Simulation summary

amorphous In-Ga oxide (In:Ga = 2:1), O atom (bonded to 3 In and 1 Ga at 1.85 to 2.36 Å) (the higher in coupling of 2 such), defect-free, quenched sample 3
functional: HSE06 on r2SCAN geometries
remark: such values missed their lab check; a learned potential made the glass; the sign means little, as η is near 1
¹⁷O quadrupole coupling constant (C_Q): 1.78 MHz

cubic Y2O3 (Ia-3), Bi on Y's site, charge -3, spin 1/2, on the Y site with 6 O at a mean 2.28 Å, about C1 symmetry, nucleus: Y with 6 O at 2.13 to 2.48 Å, 3.28 Å from the atom with the most spin
functional: DD-PBE0 on HSE06 geometries
remark: this charge is never the stable one; the isotropic part lacks core polarization
⁸⁹Y Fermi contact coupling a_iso: -14.9 MHz
⁸⁹Y dipolar hyperfine coupling constant T (A∥ = A_iso + 2T): -2.21 MHz

a free-standing (101) film of 6 cation layers cut from tetragonal (P42/nmc) ZrO2, indexed on a 3.6 × 3.6 × 5.2 Å cell, bare, doped with 2 Ga for Zr and 1 O vacancy per 45 Å² cell, dopants in the middle layers
functional: r2SCAN on r2SCAN+rVV10 geometries
remark: not checked against measurements; the doped film is only metastable
ΔE_sol per Ga, β-Ga2O3 → m-ZrO2: 0.963 eV per Ga
absolute difference in vacuum-level step between the doped and undoped films: 0.07 eV

alpha-GeSe (Pnma), Bi on Ge's site
functional: DD-RSH-CAM
nearest-neighbour distance d_NN of Bi (neighbour: Se), charge +1: 2.72 Å
displacement of Bi from the lattice site in charge state +1: 0.17 Å
nearest-neighbour distance d_NN of Bi (neighbour: Se), charge -1: 2.76 Å
displacement of Bi from the lattice site in charge state -1: 0.86 Å

tungsten hemicarbide (P-31m, no. 162), In solute, chemical potentials bounded by the elemental phases or spontaneous vacancy formation, competing compounds not considered
functional: PBEsol on r2SCAN geometries
remark: not checked against measurements
W-rich equilibrium activation enthalpy of interstitial diffusion, with its most stable site as the zero of energy: 5.97 eV
C-rich equilibrium activation enthalpy of interstitial diffusion, with its most stable site as the zero of energy: 6.08 eV

hexagonal germanium(IV) oxide, point defect Cu_Ge, each chemical potential set to the energy per atom of the pure element
functional: HSE
remark: not converged with the cell's size; not checked against measurements
formation energy in the +2 charge state with the Fermi level at the valence band maximum: 3.29 eV
formation energy in the -1 charge state with the Fermi level at the valence band maximum: 9.46 eV
formation energy in the -2 charge state with the Fermi level at the valence band maximum: 13.45 eV

fluorinated w-ZnO(10-10), 11.9 F nm⁻², surface Zn atom (bonded to 3 F and O, and to Cl of the adsorbate; 1.4 Å below the adsorbate-free surface's top heavy atom) beside reacted SiH2Cl2 (split into ClFH2Si (with F from the slab, with no bond to the surface) and Cl (on Zn)), surface coverage 0.75 nm⁻²
functional: PBEsol ΔSCF on r2SCAN+rVV10 geometries
remark: its lab check passed, but had no case like this; the surface is metastable, as it has a lower form; other products may be lower
zinc 2p3/2 core-electron binding energy shift (ΔCEBE) from the same level in the substrate: 0.77 eV

amorphous-phase ZnSnO3, reaction Sn-O + HF → Sn-F + H-O of one molecule with one Sn-O bond, one 2.08 Å bond taken as typical, Sn (attacked, 6 O neighbours) and O (leaving, 2 Zn and 2 Sn neighbours at 100°, 102° and 129° to the bond), once reacted
functional: r2SCAN+rVV10
remark: a learned potential made the glass; other bonds change too; the molecule falls apart with no barrier; the attacked bond doesn't fully break
r(Sn_attacked–O_leaving): 2.17 Å
d(Sn–F) between the attacked atom and the F from the molecule: 2.51 Å
r(F_mol···H_transferred): 2.00 Å
internuclear distance r from the migrating H to the leaving-group O: 0.98 Å

amorphous indium-gallium oxide (1:2 In:Ga), O atom (neighbours Ga at 1.88 Å (which has 5 O), In at 2.16 Å (5 O), In at 2.20 Å (5 O), Ga at 2.20 Å (5 O); 1.39 Å from the defect) at an O vacancy (charge 0; the missing O was bonded to 2 In and 2 Ga; nearest metals In at 1.8 Å, Ga at 2.1 Å, Ga at 2.1 Å, In at 2.6 Å and Ga at 3.3 Å), convolved with a 1 eV broadening function, energies calibrated on the observed peak of ZnO
functional: r2SCAN with half a core hole
remark: not checked against measurements; a learned potential made the glass
peak absorption cross section at the oxygen K edge (1st peak out of 2): 1.25 Mb
σ_peak (O K-edge, 2nd of 2 peaks): 0.74 Mb

Mg4 cluster adsorbed on the clean (-111) surface of monoclinic HfO2, lowest-energy structure found, unreacted with the surface
functional: rev-vdW-DF2
remark: the same calculation in r2SCAN+rVV10 missed its lab check; rests on an intact structure that is metastable against reacting with the surface; the flat form isn't level
E_b = [n E_adatom/slab − E_cluster/slab − (n − 1) E_slab]/n: 0.17 eV
detachment energy of one atom to an isolated adatom: 0.21 eV

amorphous In-Ga-Zn oxide (In:Ga:Zn = 2:3:1), O atom (of a hydroxyl; neighbours Ga at 1.84 Å (which has 4 O), In at 2.13 Å (6 O); H at 1.029 Å; 1.03 Å from the defect) at interstitial H (charge -1; as a hydroxyl; nearest metals Ga at 2.1 Å, Ga at 2.3 Å, In at 2.4 Å, Zn at 2.7 Å and Zn at 3.2 Å)
functional: LAK on r2SCAN geometries
remark: such values missed their lab check; a learned potential made the glass; the structure isn't a minimum in HSE06; metals trap two of the electrons, and in HSE06 such forms are almost never as stable as charge +1
¹⁷O quadrupole coupling constant (C_Q): 6.47 MHz
quadrupole asymmetry parameter η: 0.27

O_i near the a-SiO2/a-InGaZnO4 interface, 4.7 Å from interface 1 on the amorphous InGaZnO4 side, bonds to 1 In, 1 O, 1 Zn in charge state +2 and to 1 Ga, 1 In, 1 Zn in charge state -2
functional: TASK
remark: one site in one model; shallow levels aren't counted; its depth differs with its charge
preferred charge state for a Fermi level at the valence band top of amorphous InGaZnO4: 1 e
stable charge state with the Fermi level at the conduction band minimum of a-InGaZnO4: -2 e

a layer of atomic O on the Pd(111) surface, 15.1 O atoms/nm²
functional: r2SCAN+rVV10 on rescaled rev-vdW-DF2 geometries
remark: the same calculation in rev-vdW-DF2 missed its lab check on pure metals; metastable, as a structure with a displaced host atom lies over 1 eV lower
⟨E_ads⟩ per O, reference H2O(g) − H2(g), negative if exothermic: 2.06 eV

protolysis NiCl2 + (CH3)2NNH2 → Ni(CH3N(CH3)NH)Cl + HCl (gas phase)
functional: r2SCAN-D4//ωB97X-D3(BJ)
remark: the same calculation in ωB97M-V missed its lab check on transition metals' reaction enthalpies; a ground state's spin is unsure
ΔH_rxn at 298 K: 28.1 kJ mol⁻¹

gaseous Al(SiH3), name: (silyl)aluminium
functional: binary-encounter-Bethe (BEB) theory on G0W0 levels//ωB97X-D3(BJ)
remark: not checked against measurements
electron ionization (EI) cross-section peak energy: 48 eV

the transition state for diffusion of P into the Rh(111) surface, 1.8 P atoms/nm², between its most stable site on the surface and that 2.15 to 4.3 Å deep
functional: rev-vdW-DF2
remark: the saddle leads to a state with a displaced host atom
P local-mode frequency, lower of two normal to the migration path, host frozen: 323 1/cm
wavenumber ν̃ of the higher of two localised P modes across the path in a static lattice: 464 1/cm

BF3 on hydroxylated β-Ga2O3(010) (5.8 terminal and 5.8 bridging OH per nm²), molecularly adsorbed at 0.73 per nm²
functional: r2SCAN+rVV10
remark: a bond of the surface opens
energy cost of deforming the surface to its adsorbed geometry: 1.40 eV
adsorbate deformation energy: 2.25 eV
interaction energy of the strained adsorbate and surface in the distortion/interaction analysis: -5.32 eV
nonlocal dispersion contribution to the adsorption energy: -0.29 eV
ΔE_ZPE on adsorption: 0.03 eV
largest harmonic wavenumber of the adsorbed species: 1086 1/cm

amorphous gallium-zinc oxide (1:1 Ga:Zn), Ga atom (bonded to 4 O at 1.82 to 1.89 Å) (the lower in coupling of 2 such), quenched sample no. 7, free of defects
functional: HSE06 on r2SCAN geometries
remark: such values missed their lab check; a learned potential made the glass
⁷¹Ga QCC (C_Q): -19.9 MHz

P21/c monoclinic Hf0.5Zr0.5O2 with 12.5% Gd and 6.25% Si cation-site substitution and 3.12% compensating O-site vacancies, relaxed lattice parameters and positions (zero stress), one Hf13Zr13Gd4Si2O62 SQS, no configurational averaging
functional: r2SCAN+rVV10
volumetric mass density: 7.602 g/cm^3
effective polar phonon wavenumber: 340 1/cm

4H-carborundum (P6_3mc, no. 186), pair made of a vanadium substitutional on silicon and a silicon monovacancy, most stable configuration of each charge state
functional: DD-r2SCAN
remark: the spin is unsure; not checked against measurements
relaxation volume in charge state -1 with the Fermi level at the valence band maximum: 4.5 Å^3
relaxation volume in charge state -1 with the Fermi level at the conduction band minimum: 4.1 Å^3
strain derivative of the defect formation energy, dE_f/dε, for biaxial tension in the (001) plane, q = -1, E_F at the VBM: -93 meV/%
strain derivative of the defect formation energy for uniaxial stress along [100] (tensile strain positive), charge state -1, E_F at the VBM, minimum over defect orientations: -65 meV/%
max ∂E_form/∂ε for [100] uniaxial stress, tension positive, maximum taken over orientations, charge state q = -1, ε_F = VBM: -23 meV/%

third transition state in the aqueous cleavage of the Si-O bond of SiF3-OHf(OH)3 (a cluster model of a silicate of Hf) by OH⁻, 3 further explicit waters, etchant at 1 mol/L, associative path; at this point: Si-O forms and H transfer
functional: B3LYP-D4/C-PCM
Si–O_LG distance (LG: leaving group): 1.754 Å
magnitude of the imaginary wavenumber: 85 1/cm
bond-forming Si–O distance: 3.066 Å
entering group–reaction centre–leaving group angle: 82 °

wurtzite AlN (P63mc), Hf on Al's site next to Mg on Al's site, charge +1, spin 1/2, about Cs symmetry, nucleus: Hf with 5 N at 2.01 to 2.92 Å, part of the defect, 5.03 Å from the atom with the most spin
functional: DD-PBE0 on HSE06 geometries
remark: the isotropic part lacks core polarization
¹⁷⁷Hf isotropic hyperfine parameter a_iso: 4.88 MHz
dipolar ¹⁷⁷Hf hyperfine coupling constant T (A∥ = a_iso + 2T): 0.60 MHz

bare Ir(111), band of the skeletal bend at C bonded to three C and Pt (mixed with the rock of CH2 bonded to C and Ir; the 3rd highest in wavenumber of 3 such; one mode per cell) at the reacting site after the step Pt(MeCp)Me3 → C9H15Pt* + H* (Pt(MeCp)Me3 dissociates at a C-H bond of the ring's methyl), 1.0 nm² cell
functional: rev-vdW-DF2
remark: such values missed their lab check in r2SCAN+rVV10; the product may have lower forms
harmonic frequency ω: 330 1/cm

alpha-aluminum(III) oxide, (Zn_Al–V_Al) defect complex, most stable configuration of each charge state
functional: HSE
remark: the supercell may bias an open shell's anisotropy; not checked against measurements
lowest principal value of the elastic dipole tensor for q = -2, E_F = E_VBM (positive = expansive): 6.4 eV
middle principal elastic dipole moment at charge -2, Fermi level at VBM (sign convention: positive expands the crystal): 20.3 eV
most positive principal value of the elastic dipole tensor for charge state -2, Fermi level pinned at the VBM (positive for an expansive defect): 23.5 eV